{"formula": "initially bare Mo(110), then modified (added Cl: 3.6 per nm²)", "case": "recoil ejection of MoCl from the surface, kick along the outward normal to the group MoCl as a whole with ligands that it shared with its neighbours, which has 10 Mo-Mo and 2 Cl-Mo bonds to the surface and whose Mo lies 1.92 Å below the highest atom, 0.84 nm² cell at 0 K, one trajectory after a recoil of 9.604 eV", "xc": "r²SCAN molecular dynamics", "normal kinetic energy of MoCl at 15.01 fs [eV]": 8.38, "normal kinetic energy of MoCl at 30.72 fs [eV]": 6.68, "normal kinetic energy of MoCl at 48.08 fs [eV]": 5.14, "normal kinetic energy of MoCl at 64.49 fs [eV]": 4.13, "normal kinetic energy of MoCl at 86.3 fs [eV]": 3.03, "normal kinetic energy of MoCl at 113.36 fs [eV]": 2.04}